When the reaction Al-O-H* + SiH(NMe2)3 → Al-O-SiH(NMe2)2* + HNMe2 (next cycle's ligand exchange; following O-H* + AlMe3 → O-AlMe2* + CH4 and then O-AlMe2* + H2O → O-AlMe(OH)* + CH4 and then O-AlMe(OH)* + H2O → O-Al(OH)2* + CH4; the grafted Al is bonded to one O and one OH of the surface) on α-cristobalite SiO2(101) with 4.9 single silanols per nm² (1.63 nm² cell) is calculated with r2SCAN+rVV10 (remark: this method missed its lab check on barriers; the saddle covers only part of the step; the starting surface has a lower form), the activation barrier (from the adsorbed state) is 0.81 eV, the transition-state energy (relative to the separated reactants) is -0.30 eV, the reverse barrier (from the adsorbed products) is 1.12 eV and the overall barrier (largest rise from any state to a later one, desorption included) is 0.81 eV.
We ran harmonic transition-state theory on RPBE//rev-vdW-DF2 on the dissociation of adsorbed RuCl₂(CO)₃ into adsorbed RuCl(CO)₃ and Cl on C₂H₅-precovered Ru(0001) (3.9 C₂H₅ per nm²) (surface cell area 1.02 nm²) (remark: the saddle has no imaginary mode on a rigid slab; the layer rearranges into a higher form than its reference, and a lower one may exist; may be too fast, as any rise to the separated fragments isn't counted) and found that its log10 of the forward rate constant in s⁻¹ (200 °C) is 8.2, its log10 of the forward rate constant in s⁻¹ (300 °C) is 8.9, its log10 of the forward rate constant in s⁻¹ (400 °C) is 9.4 and its log10 of the reaction probability per collision from the gas (300 °C, if the layer doesn't block it) is 0.0.
We ran r2SCAN with a full core hole on an O atom (neighbours Ga at 1.86 Å (which has 4 O), Ga at 1.92 Å (5 O), Zn at 2.09 Å (5 O), Ga at 2.20 Å (6 O)) in non-crystalline Ga-Zn oxide of metal composition Ga:Zn = 5:1 (quenched structure 3, no defects, broadening of 1 eV, energy axis shifted so the ZnO peak matches experiment) (remark: not checked against measurements; a learned potential made the glass) and found that its peak cross-section of the O K-edge absorption (1st of 4 peaks) is 1.17 Mb, its peak cross-section of the O K-edge absorption (2nd of 4 peaks) is 0.80 Mb, its peak cross-section of the O K-edge absorption (3rd of 4 peaks) is 0.81 Mb and its peak cross-section of the O K-edge absorption (4th of 4 peaks) is 0.42 Mb.
We ran BEEF-vdW on rev-vdW-DF2 geometries on an ordered monolayer of the thiol C8H18S (R-SH → RS* + ½ H2, R = octyl) on unmodified copper (110) (coverage 4.46 molecules nm⁻², 2 per surface cell) (remark: this kind of calculation missed its lab check; without the metal adatoms that real thiolates bind; such changes were mostly too negative; a thicker slab binds a little more weakly) and found that its change in work function on coating is -0.49 eV.
We ran r2SCAN+rVV10 on r2SCAN geometries on an extra Ir atom in amorphous Y2O3 (charge 0, mean over cells) (remark: not checked against measurements; a learned potential made the glass) and found that its barrier to migrate 10 Å from its lowest site is 3.07 eV.
When NbF₅* dissociation to NbF₄* + F* over Si-precovered, Si-terminated NbSi₂(101̄2) (13.7 adatoms/nm²) (surface cell area 1.53 nm²) is calculated with harmonic transition-state theory on rev-vdW-DF2 (remark: this method missed its lab check on clean surfaces' barriers; the layer has a lower arrangement that the search missed; may be too fast, as any rise to the separated fragments isn't counted), the log10 of the reaction probability per collision from the gas (300 °C) is 0.0.
We ran DFT (r2SCAN) on Sb diffusion via vacancies in cubic ZrN (Fm3̄m, cubic) (at a N lattice site with a paired N vacancy, rich limits bounded by the pure elements or by spontaneously forming vacancies, no competing compounds included) (remark: this method missed its lab check; diffusion in real samples may be far faster) and found that its activation energy of diffusion with equilibrium vacancies (Zr-rich) is 2.91 eV and its activation energy of diffusion with equilibrium vacancies (N-rich) is 5.13 eV.
When arsenic-doped Si₃Ge (P-4m2) containing 3.8×10²⁰ cm⁻³ of substitutional As_Si (1.04% of that sublattice) (ordered alloy, periodic neutral dopants, site beside 2 Si and 2 Ge, undoped r2SCAN lattice, site symmetry mm2, no SOC) is calculated with HSE06 on r2SCAN geometries (remark: not checked against measurements; another form is close in energy, and other methods may prefer it), the shift of the valence band edge on doping (aligned at the host's cores) is -0.023 eV, the spectral weight kept by the valence band edge is 99 %, the share of the valence band edge on As is 0.6 %, the shift of the conduction band edge on doping (aligned at the host's cores) is -0.042 eV, the spectral weight kept by the conduction band edge is 99 % and the share of the conduction band edge on As is 1.1 %.
We ran r2SCAN ΔSCF on HSE06 geometries on an Al atom (bonded to 4 N at 1.79 to 1.90 Å; 1.8 Å from the defect's centre; 1.5 Å into the Al0.25Ga0.75N from the interface at the N face (000-1) of Al0.25Ga0.75N) at an N dangling bond (backed by two Ga and one Al) (charge -1; 1.0 Å into the Al0.25Ga0.75N from the interface at the N face (000-1) of Al0.25Ga0.75N) in a stack of SiO₂ on the polar planes of Al₀.₂₅Ga₀.₇₅N (remark: atoms' shifts narrowly missed their lab check; one small model of the interface; the frozen core made Al's shifts 12% off in test molecules) and found that its core-level Al 2p binding-energy shift (relative to the mean line inside the Al0.25Ga0.75N without the defect) is -1.22 eV.
When a C dangling bond (backed by three Si) with added SH near the interface of SiO2 on the polar faces of 4H-SiC (1.0 Å into the 4H-SiC from interface 2, the C face, (000-1), of 4H-SiC against SiO2) is calculated with hybrid DFT (HSE06) (remark: one site in one model; shallow levels aren't counted; a lower structure may be missing; a nearby site is lower; a lower state of another sort isn't counted; its depth differs with its charge), the stable charge with the Fermi level at the VBM of 4H-SiC is 1 e and the stable charge with the Fermi level at the CBM of 4H-SiC is 0.00 e.
We ran DFT (r2SCAN) on an O atom (bonded to 1 In and 2 Ga; 2.79 Å from the defect) at an O vacancy holding one H (charge +1; as H on metal; the missing O was bonded to 1 In and 2 Ga; nearest metals Ga at 1.6 Å, Ga at 2.0 Å, In at 2.5 Å, Ga at 3.3 Å and Ga at 3.6 Å) in amorphous In-Ga oxide (In:Ga = 1:5) (remark: such values missed their lab check; a learned potential made the glass) and found that its quadrupole coupling C_Q of ¹⁷O is 4.22 MHz and its field-gradient asymmetry η is 0.57.
We ran r2SCAN+rVV10 on one Ne atom in glassy ZnSnO₃ (static, min.-energy site, 1 cell, d(center–nearest atom) = 2.29 Å in pristine glass, min. contact d(Ne···O) = 2.41 Å) (remark: a learned potential made the glass) and found that its Bader charge of Ne is -0.05 e, its largest displacement of an atom of the glass is 0.20 Å and its strain energy of the glass is 0.12 eV.
When aqueous silicon–hydrogen bond oxidation in the Si(SiH₃)₃–H cluster model of Si with HOCl as the oxidizer (one-step oxidation, [etchant] = 1 M, 3 extra explicit H2O) is calculated with LC-ωPBE-D3(BJ)/SMD//B3LYP-D4 (remark: this method missed its lab check; only the oxidant's O transfer was searched, and its Cl transfer may be much faster), the log10 of the Eyring rate per bond in s⁻¹ (25 °C, 1 mol/L of etchant) is -15.9.
We ran RPBE on r2SCAN geometries on Re substituting for W in amorphous WSi₂ (site average) (remark: not checked against measurements; a learned potential made the glass) and found that its substitution energy (against bulk Re and bulk W) is -0.23 eV.
We ran HSE06 ΔSCF on r2SCAN geometries on C on As's site next to Ga on As's site in zinc-blende GaAs (F-43m) (charge +1, atom: As with 4 Ga at 2.45 to 2.50 Å, 4.2 Å from the defect) (remark: such values missed their lab check; the ground state's spin is unsure; one k-point can split like atoms by about 0.3 eV) and found that its core-level As 3d binding-energy shift (relative to the perfect crystal) is 0.31 eV.
When an unsupported 8-cation-layer ZrO₂ (201) slab cleaved from the antipolar Pbca phase (H₂O adsorbed on both surfaces at 6 per 75 Å² each, indexed to lattice parameters 10.1, 5.3 and 5.1 Å) is calculated with one-shot HSE06 on r2SCAN+rVV10 orbitals and geometries (remark: this method missed its lab check; some molecules are loosely bound and turn easily; sensitive to the arrangement of H; the k-mesh can miss a band edge), the ionisation energy (from the bulk band edge, mean of both faces) is 7.87 eV.
When a single Bi adatom at a close-packed step of fcc Co(100) is calculated with r2SCAN+rVV10 (remark: this method missed its lab check on metal adatoms), the adsorption energy at the step's foot, from the free atom (negative if bound) is -4.199 eV.
When the reaction Ir(hfac)(CO)2* → Ir(CF3C(O)CC(CF3)O)(CO)2* + H* on Ir(111) precovered with 5.6 CO per nm² (1.61 nm² cell, hfac: hexafluoroacetylacetonate) is calculated with harmonic transition-state theory on RPBE//rev-vdW-DF2 (remark: may be too fast, as any rise to the separated fragments isn't counted; the reactant is unbound in this method, so this means little), the log10 of the forward rate constant in s⁻¹ (200 °C) is 6.9, the log10 of the forward rate constant in s⁻¹ (300 °C) is 8.0 and the log10 of the forward rate constant in s⁻¹ (400 °C) is 8.8.
We ran B3LYP-D4/C-PCM on the second transition state in the aqueous cleavage of the Ge-Ge bond of Ge(GeH3)(OH)2-GeH3 (a cluster model of germanium) by water (6 further explicit waters, in pure water, direct path with no adduct; at this point: H transfer) and found that its Ge-Ge distance (bond to the leaving group) is 5.157 Å and its magnitude of the imaginary frequency is 1006 cm-1.
We ran LAK on r2SCAN geometries on an O atom (neighbours In at 2.13 Å (which has 6 O), In at 2.17 Å (6 O), In at 2.17 Å (5 O); 2.62 Å from the defect) at an O vacancy holding two H (charge 0; as two H on metals; the missing O was bonded to 2 In and 2 Zn; nearest metals Zn at 2.1 Å, In at 2.3 Å, In at 2.5 Å, In at 3.0 Å and Zn at 3.3 Å) in non-crystalline In-Zn oxide of metal composition In:Zn = 2:1 (remark: such values missed their lab check; a learned potential made the glass; includes a lasting rearrangement of the glass) and found that its quadrupole coupling C_Q of ¹⁷O is 2.53 MHz and its field-gradient asymmetry η is 0.56.
When the reaction Al-O + HCl → Al-Cl + H-O of one molecule with one Al-O bond in glassy Al₂SiO₅ (attack at the Al of one AlO4 unit, on a typical 1.81 Å bond whose leaving O is linked to 1 Si and 2 Al at 112° and 122° to it) is calculated with r2SCAN+rVV10 (remark: a learned potential made the glass), the calculated gap of the cell at Γ (before the molecule comes) is 4.51 eV, the calculated gap of the cell at Γ (with the molecule beside it, before it reacts) is 4.62 eV, the calculated gap of the cell at Γ (at the transition state) is 4.66 eV and the calculated gap of the cell at Γ (in the product) is 4.66 eV.
When H₂O₂ + Sc(OH)₂(OScF₂(H₂O))(H₂O) = ScF₂(OOH)(H₂O) + Sc(OH)₃(H₂O) (aqueous, left to right) (undissociated species, c = 1 mol/L, pure H2O as implicit solvent only) is calculated with ωB97M-V/C-PCM//B3LYP-D4 (remark: checked against only a few measurements), the Gibbs energy of reaction at 25 °C is 24.1 kJ/mol.
We ran r2SCAN+rVV10 on a surface Ti atom (bonded to 5 N, and to Cl of the adsorbate; 0.1 Å below the adsorbate-free surface's top heavy atom; one of 3 alike) beside the adsorbed product of the step AlCl3 → AlCl2* + Cl* on clean (100) surface of TiN (0.86 nm⁻² coverage) (remark: the product may have lower forms) and found that its shortest bond length Ti-N is 2.05 Å, its longest bond length Ti-N is 2.20 Å and its bond length Ti-Cl (to the adsorbate) is 2.68 Å.
When an O atom (bonded to 2 In and 2 Zn; 3.42 Å from the defect) at an O vacancy (charge 0; the missing O was bonded to 1 In, 1 Ga and 1 Zn; nearest metals Ga at 1.4 Å, Zn at 1.6 Å, In at 2.1 Å, Zn at 3.3 Å and Zn at 3.4 Å) in amorphous In-Ga-Zn-O (In:Ga:Zn = 5:1:3) is calculated with DFT (r2SCAN) (remark: such values missed their lab check; a learned potential made the glass), the quadrupole coupling C_Q of ¹⁷O is 3.98 MHz and the field-gradient asymmetry η is 0.29.
We ran DFT (r2SCAN) on K diffusion via vacancies in orthorhombic TiSi₂ (Cmcm, orthorhombic) (substituting for Si, with an Si vacancy partner, cell setting a < c < b) (remark: this method missed its lab check) and found that its activation energy of diffusion at a fixed vacancy concentration is 0.39 eV.
When a vacancy–Al defect pair (V_{Ga}–Al_{Ga}) in monoclinic InGaZnO₄ (P2/m, monoclinic) (no cation disorder, net spin moment per supercell 1 μB in charge state 0 and 0 μB in charge state -1) is calculated with DD-r2SCAN (remark: one charge is never the lowest (negative U); such barriers missed their lab check, and real ones can be far lower), the classical capture barrier from the configuration-coordinate curves (electron capture at charge 0) is 0.00 eV, the Marcus capture barrier (electron capture at charge 0) is 0.00 eV and the Marcus capture barrier (hole capture at charge -1) is 0.12 eV.
We ran r2SCAN-D4/SMD//B3LYP-D4 with 12 explicit outer waters on the aqueous equilibrium [Mn(C2H5O7P2)(H2O)4]⁻ ⇌ [Mn(C2H4O7P2)(H2O)4]²⁻ + H⁺ (ligand, in any protonation state: 1-hydroxyethane-1,1-diphosphonate) (remark: the same calculation in ωB97M-V/SMD missed its lab check; the method's mean absolute error on like measurements is 2.6 log units) and found that its pKa at 25 °C is 2.8.
When the ligand transfer F* + B(CH3)3 → CH3* + BF(CH3)2, which hands CH3 to a top In atom (originally bonded to 6 F) on InF3(01-12) (1.17 nm² cell) is calculated with RPBE//r2SCAN+rVV10 (remark: r2SCAN+rVV10 missed its lab check on barriers; a more strongly bound state lies off this path), the overall barrier (largest rise from any state to a later one, desorption included) is 0.49 eV.
We ran hybrid DFT (HSE06) on H interstitial in an amorphous Sn-Zn mixed oxide (Sn:Zn = 1:2 by moles of metal) (averaged over 5 sites with Sn1Zn1 surroundings) (remark: a learned potential made the glass; not checked against measurements; in r2SCAN it would probably ionise first at some sites) and found that its lowest single-hop barrier (charge -1, H moves among the metals) is 0.97 eV.
We ran ωB97X-D3(BJ) on the gas-phase reaction Ti(CH₃O)₂I₂ + CH₃OH → Ti(CH₃O)₃I + HI and found that its Ti-I distance (reacting bond in the first reactant) is 2.56 Å, its Ti-I Mayer bond order (reacting bond in the first reactant) is 1.08, its Hirshfeld charge on the Ti in the first reactant is 0.43 e, its H-O distance (reacting bond in the second reactant) is 0.96 Å and its H-O Mayer bond order (reacting bond in the second reactant) is 0.98.
We ran r2SCAN ΔSCF on r2SCAN+rVV10 geometries on an Al atom (bonded to 2 C and Cl, and to N of the surface) of intact adsorbed AlMe2Cl on amorphous Si₃N₄ surface with F and NH densities of 4.3 and 4.3 nm⁻², respectively (0.86 nm⁻² coverage) (remark: its lab check passed, but had no case like this; one small patch, and a learned potential made the glass; the surface is metastable, as it has a lower form; its calibration, in a metal, may not carry over) and found that its core-level Al 2p3/2 binding energy (from the vacuum level of the adsorbate-free surface, calibrated to one measured line) is 77.79 eV.
We ran LAK with a full core hole on r2SCAN geometries on an O atom (neighbours Ga at 1.81 Å (which has 4 O), In at 2.05 Å (5 O), In at 2.22 Å (7 O)) in amorphous In-Ga oxide (In:Ga = 1:2) (defect-free, quenched sample 6, 1 eV broadening, energy scale calibrated to ZnO's measured peak) (remark: not checked against measurements; a learned potential made the glass) and found that its peak cross-section of the O K-edge absorption (1st of 3 peaks) is 0.95 Mb, its peak cross-section of the O K-edge absorption (2nd of 3 peaks) is 0.80 Mb and its peak cross-section of the O K-edge absorption (3rd of 3 peaks) is 0.37 Mb.